gaseous PtI4, name: platinum tetraiodide / ωB97X-D3(BJ) / Pt-I distance (center to ligand): 2.520 Å / smallest I-Pt-I angle: 95 degrees / largest I-Pt-I angle: 145 degrees